Computed values

Q: What does PBEsol+D3 give for Lu3CuS3Te2 (space group No. 189) ((10-10)-plane biaxial strain: -3%) (remark: doubtful)?
A: The conduction-band effective mass is 0.93 m₀.